Calculated properties

a mean-field microkinetic model on r2SCAN+rVV10//rev-vdW-DF2 (worse than guessing on published processes) predicts that thermal ALD of copper on a Cu(111) surface from Cu(hfac)2 (hfac = hexafluoroacetylacetonate) followed by HCOOH (doses: 10 Pa for 2 s then 100 Pa for 10 s, with 5 s purges, hfac: hexafluoroacetylacetonate) (remark: this model missed its lab check; the precursor already loosens a ligand as it lands; the model has no sink for the precursor's carbon, so any that stays limits growth; self-limited growth) has a net Cu growth per cycle (100 °C) of 1.4 atoms/nm² and a net Cu growth per cycle (400 °C) of 1.1 atoms/nm².